Computed values

* KMg2PS [P3m1]: DFT (r2SCAN) magnetic moment 0.0 μB/atom
* KP2O5F [P1]: DFT (r2SCAN) magnetic moment 0.0 μB/atom
* sodium lithium selenide NaLiSe [P4/nmm, No. 129]: DFT (r2SCAN) magnetic moment 0.0 μB/atom
* lanthanum diarsenide (LaAs2) [P21/c, No. 14]: DFT (r2SCAN) magnetic moment 0.0 μB/atom